Within r2SCAN meta-GGA, hexagonal Zn3Ga2Al (#194) is found to have a color coordinate L* of 97, a CIE a* of 0.00, a CIELAB b* of 1 and a C* of 1. Within r2SCAN meta-GGA, rhombohedral RhPt (#166) is found to have a color coordinate L* of 92, a CIE a* of -1, a CIELAB b* of 3 and a C* of 4. TmRhAl (Pnma) was studied in r2SCAN meta-GGA, where its color coordinate L* equals 77, its CIE a* equals 3, its CIELAB b* equals -4 and its C* equals 5. Within r2SCAN meta-GGA, rhombohedral Zr3Cu2Al7 (#166) is found to have a color coordinate L* of 80, a CIE a* of 0.00, a CIELAB b* of 1 and a C* of 1. orthorhombic Ba6AgZn5 (#65) was studied in r2SCAN meta-GGA, where its color coordinate L* equals 78, its CIE a* equals -5, its CIELAB b* equals -7 and its C* equals 9. Within r2SCAN meta-GGA, trigonal Sc3MgZn8 (#156) is found to have a color coordinate L* of 82, a CIE a* of 0.00, a CIELAB b* of 8 and a C* of 8. Y2RuPtAl4 (Amm2) was studied in r2SCAN meta-GGA, where its color coordinate L* equals 77, its CIE a* equals 1, its CIELAB b* equals 3 and its C* equals 3. Within r2SCAN meta-GGA, tetragonal ScCuAg (#123) is found to have a color coordinate L* of 76, a CIE a* of -8, a CIELAB b* of 2 and a C* of 8. orthorhombic ordered Ba0.5Sr0.5Ag5 (#47) was studied in r2SCAN meta-GGA, where its color coordinate L* equals 90, its CIE a* equals 0.00, its CIELAB b* equals 5 and its C* equals 5. Within r2SCAN meta-GGA, orthorhombic Ni3Ir2Ga3 (#65) is found to have a color coordinate L* of 82, a CIE a* of -1, a CIELAB b* of 9 and a C* of 9. Within r2SCAN meta-GGA, hexagonal Y2CuSi3 (#191) is found to have a color coordinate L* of 79, a CIE a* of -3, a CIELAB b* of 12 and a C* of 12. Within r2SCAN meta-GGA, tetragonal ScNbCu (#129) is found to have a color coordinate L* of 78, a CIE a* of 2, a CIELAB b* of 1 and a C* of 2. Within r2SCAN meta-GGA, orthorhombic BaPt2Zn3 (#63) is found to have a color coordinate L* of 81, a CIE a* of -1, a CIELAB b* of 7 and a C* of 7. RuIrO4 (I41md) was studied in r2SCAN meta-GGA, where its color coordinate L* equals 57, its CIE a* equals 21, its CIELAB b* equals 13 and its C* equals 25. Ca3Al8 (Immm) was studied in r2SCAN meta-GGA, where its color coordinate L* equals 80, its CIE a* equals -1, its CIELAB b* equals -4 and its C* equals 4. Within r2SCAN meta-GGA, orthorhombic YCu6Au6 (#71) is found to have a color coordinate L* of 82, a CIE a* of 4, a CIELAB b* of 6 and a C* of 8. 9R Cu was studied in r2SCAN meta-GGA, where its color coordinate L* equals 86, its CIE a* equals -1, its CIELAB b* equals 5 and its C* equals 5. Within r2SCAN meta-GGA, HfZr2Ni (Cmcm) is found to have a color coordinate L* of 81, a CIE a* of -1, a CIELAB b* of 2 and a C* of 2. Within r2SCAN meta-GGA, tetragonal VFe4 (#87) is found to have a color coordinate L* of 78, a CIE a* of -1, a CIELAB b* of 2 and a C* of 2. Within r2SCAN meta-GGA, tetragonal ScAgSn2 (#123) is found to have a color coordinate L* of 84, a CIE a* of -2, a CIELAB b* of 6 and a C* of 6. Y3Zr2NbN6 (C2/m) was studied in r2SCAN meta-GGA, where its color coordinate L* equals 80, its CIE a* equals 5, its CIELAB b* equals 51 and its C* equals 52. Within r2SCAN meta-GGA, Y2PdGa (P21/m) is found to have a color coordinate L* of 78, a CIE a* of 0.00, a CIELAB b* of 12 and a C* of 12. rhombohedral Ba2Mg3Ag (#166) was studied in r2SCAN meta-GGA, where its color coordinate L* equals 87, its CIE a* equals -2, its CIELAB b* equals 12 and its C* equals 12. monoclinic Sc2ZrAg6 (#12) was studied in r2SCAN meta-GGA, where its color coordinate L* equals 77, its CIE a* equals 0.00, its CIELAB b* equals 4 and its C* equals 4. hexagonal ScCuSi (#186) was studied in r2SCAN meta-GGA, where its color coordinate L* equals 81, its CIE a* equals 0.00, its CIELAB b* equals 9 and its C* equals 9. Within r2SCAN+rVV10, tetragonal AgCuIn2Se4 (#121) is found to have a color coordinate L* of 57, a CIE a* of 3, a CIELAB b* of 1 and a C* of 3. Within r2SCAN meta-GGA, hexagonal V4AuZnC2 (#187) is found to have a color coordinate L* of 81, a CIE a* of 0.00, a CIELAB b* of 4 and a C* of 4. orthorhombic Au4Sb (#74) was studied in r2SCAN meta-GGA, where its color coordinate L* equals 84, its CIE a* equals -2, its CIELAB b* equals 2 and its C* equals 3. Y4RhZn2Al (R-3m) was studied in r2SCAN meta-GGA, where its color coordinate L* equals 74, its CIE a* equals 4, its CIELAB b* equals -2 and its C* equals 4. Within r2SCAN meta-GGA, LaMgAu4In2 (R-3m) is found to have a color coordinate L* of 84, a CIE a* of 2, a CIELAB b* of 3 and a C* of 3. Within r2SCAN+rVV10, rhombohedral SrYBi2 (#166) is found to have a color coordinate L* of 63, a CIE a* of -2, a CIELAB b* of 10 and a C* of 10. Within r2SCAN meta-GGA, tetragonal Hf2PtZn (#123) is found to have a color coordinate L* of 79, a CIE a* of 1, a CIELAB b* of 9 and a C* of 9.